First-principles data

| formula | space group | case | method | remark | result |
|---|---|---|---|---|---|
| TS3 (aqueous Si–Ge cleavage by OH⁻, SiH2F-GeH3 cluster model of SiGe) | - | 3 further explicit waters, etchant at 1 mol/L, associative path; at this point: H transfer | ωB97M-V/SMD//B3LYP-D4 | - | IAO partial charge of the central Si 1.43 e; IAO charge on the leaving Ge -0.13 e |
| gas-phase reaction [Sc(NEtMe)3]2 → 2 Sc(NEtMe)3 | - | - | a collision-limit estimate on PBE0-D3(BJ) | not checked against measurements | log10 of the upper limit to the high-pressure-limit rate constant (s⁻¹) at 200 °C -6.2; log10 of the upper limit to the high-pressure-limit rate constant (s⁻¹) at 300 °C -1.5; log10 of the upper limit to the high-pressure-limit rate constant (s⁻¹) at 400 °C 1.9 |
| wurtzite gallium nitride | P63mc, No. 186 | Li_Ga center, charge state -2 | r²SCAN | such values missed their lab check, which had only other elements | average change in gallium 2p binding energy from its perfect-crystal value for 9 atoms 3.1 Å from the defect center (initial-state approximation) -0.95 eV; average change in gallium 2p binding energy from its perfect-crystal value for 3 atoms 3.2 Å from the defect center (initial-state approximation) -0.95 eV |
| H-terminated Si0.5Ge0.5(100)-(2×1) (one H per dimer atom) after addition of 3.3 HCl per nm² | - | recoil ejection of GeH2 from the surface, 1.22 nm² cell, 0 K, initial velocity along the outward normal given to the whole GeH2 unit, which is anchored by 2 Ge-Ge bonds and whose Ge sits 3.37 Å below the top atom | r²SCAN | Bader's method divides the host's own bonds unreliably | q_Bader of the kicked Ge (before the kick) 0.57 e; mean Bader charge on the bonded Ge neighbors before the kick -0.03 e |
| β-Ga2O3 | C2/m | N on O's site next to a vacancy of Ga, charge +3, at a 4-fold site of Ga and a 3-fold site of O, C1 but nearly Cs symmetry, local vibrational mode: the 2nd highest of 3 | PBEsol at r2SCAN's lattice | its lab check passed, but had no case like this; the defect's name may not fit its relaxed structure | harmonic wavenumber 1005 cm⁻¹ |
| reaction Cu(P(CH3)3)(Cp)* → Cu(cyclo[CCHCHCHCH])(P(CH3)3)* + H* on Al-terminated θ-CuAl2(001) | - | - | RPBE//rev-vdW-DF2 | - | Ea from the adsorbed reactant 0.98 eV; ETS relative to the gas-phase reactant 0.52 eV |
| O vacancy with 2 N replacing 2 neighboring O near the a-SiO2/a-InGaZnO4 interface (model 2) | - | z = 1.3 Å into amorphous InGaZnO4, with z = 0 at interface 2 | TASK | one site in one model; the glass itself may hold the carrier; the same calculation in HSE06 missed its lab check | Et − Ev (+2/0), a-InGaZnO4 0.49 eV |
| silicon-I | - | H_i-C_Si complex, charge -1, C3v symmetry, local vibrational mode: the 2nd highest of 4, a bend or wag of H across its bond to C, 2-fold degenerate | r²SCAN | - | Δω_harm (¹²C→¹³C at defect C) -2.9 cm⁻¹ |
| B4C | Cm | interstitial Ta | DD-RSH-CAM | a lower state may be missing; a further charge may be stable; this method missed its lab check | highest stable charge state 3 e; lower limit of the stable charge states -3 e |
| reaction Si2* → 2 Si* on Ru/Si-terminated CsCl-type RuSi(110) | - | - | optB88-vdW//rev-vdW-DF2 | not checked against measurements | energy of reaction with all species adsorbed separately 0.29 eV |
| CoSi2 (cobalt disilicide) | Fm-3m, No. 225 | Ga_Si center | r2SCAN + defect scattering theory | not checked against measurements | specific residual resistivity (dilute limit) 1.47 μΩ cm per at.% |
| the reaction Ir(CH2CHCH2)(CO)3* → Ir(CH2CHCH)(CO)3* + H* on Si-terminated IrSi(011) (axes b < a < c) | - | - | optB88-vdW//rev-vdW-DF2 | this method puts whole depositions too far uphill | energy of reaction with all species adsorbed separately 0.41 eV |
| MoSi2 (molybdenum disilicide) | I4/mmm, No. 139 | vanadium dopant on a molybdenum site | PBEsol + defect scattering theory | not checked against measurements; only the initial slope, as a whole at.% may add far less; may not be converged with the cell's size | orientationally averaged specific residual resistivity (dilute limit) 14.2 μΩ cm per at.% |
| gas-phase ion-pair dissociation e⁻ + MnBr3 → MnBr2⁺ + Br⁻ + e⁻ | - | - | PBE0-D3(BJ)//ωB97X-D3(BJ) | not checked against measurements | thermodynamic energy threshold E_thr at 0 K 8.14 eV |
| isolated neutral Fe–Ga diatomic system | - | vs. Ecm, classical scattering on the repulsive part of V(r), lowest state found | scalar-relativistic r2SCAN | not checked against measurements | momentum transfer cross-section σmt at a collision energy of 100 eV 3.53 Å²; momentum transfer cross-section σmt at a collision energy of 300 eV 2.18 Å²; momentum transfer cross-section σmt at a collision energy of 1000 eV 1.13 Å²; momentum transfer cross-section σmt at a collision energy of 3000 eV 0.584 Å² |
| NCH2CHN on Al/Ni-terminated NiAl(110) | - | - | rev-vdW-DF2 | - | q_Bader(ads) -2.47 e; adsorbate-induced work function change, one adsorbate per 0.94 nm² -0.65 eV; maximum harmonic vibrational wavenumber of the adsorbate 2994 cm⁻¹ |